First-principles data

| formula | system | functional | remark | adsorbate binding energy E<sub>b</sub> (negative if bound) [eV] |
|---|---|---|---|---|
| unpassivated, adsorbate-free Ge(001) surface, 2×1 | reaction As2(g) → As2* (adsorption of a growth species), 2.56 nm² supercell | r2SCAN+rVV10 | not checked against measurements | -3.04 |